Simulation summary

Crystal, Space group, System, Theory, Remark, Net magnetic moment [μB per atom]
MnRuZnGa, #216, moments at tetrahedral angles, optB86b-vdW, -, 0.00
Mn2AlB2 MAB phase, Cmmm, "+2.4% biaxial strain in the (100) plane, other dimensions held", optPBE-vdW, -, 0.18
Pd₇Co, #139, -, LDA, not the ground state, 0.00
Ca₃Fe₂PbO₉, #164, lattice parameters set to Ba₃Fe₂PbO₉ values, HSE06, -, 0.53
wurtz-kesterite Ag₂FeSiS₄, -, 90° spin spiral, AM05, -, 0.00
Ba₆Re₂N₆O, #148, +0.8% (0001) biaxial strain, r2SCAN, -, 0.05
GdVO4, I41/amd, -0.8% uniaxial strain along [001], r2SCAN, -, 1.17
C12H16Cl2CuN4O8, P-1, -, LDA, -, 0.00
cubic SrVO3, Pm-3m, +4.5% shear strain between [110] and [001], PBEsol, "doubtful: the k-mesh, or the interpolation on it, may be too coarse", 0.07
SrRhO₃, #74, -, BLYP, -, 0.19
OsS₂Br₁₂, #12, at 1.5 GPa, HSE06, -, 0.13
Ba₂IrO₄, #123, -, r2SCAN, -, 0.00
Re₇Fe, #225, -, HSE06, -, 0.25
AgNi₂VS₄, #111, "+2% (001) biaxial strain, out-of-plane dimension fixed", r2SCAN, -, 0.25
SrFe₂Se₆, #162, -, r2SCAN, -, 0.68
O, R-3m, at 1.5 GPa, SCAN+rVV10, -, 1.00